At the transition-state theory on r2SCAN+rVV10 level, the reaction Hf(NMe2)4 → Hf(NMe2)3* + NMe2* (Hf(NMe2)4 = tetrakis(dimethylamido)hafnium) at a full inhibitor layer of butanethiol (bound by BuSH → C4H9S* + ½ H2; 6.1 per nm²) on Cu (111), bare (1.48 nm² cell, gas at 10 Pa) (remark: not checked against measurements; a surface atom is drawn up, over an unknown barrier; from a constrained structure, not a true saddle; its electronic state is in doubt; the final products' energy is unknown; with estimated vibrations) shows a log10 of net reaction events per site per second at 150 °C, disregarding competing reactions of -51.1, a log10 of net reaction events per site per second at 250 °C, disregarding competing reactions of -42.4 and a log10 of net reaction events per site per second at 350 °C, disregarding competing reactions of -36.4.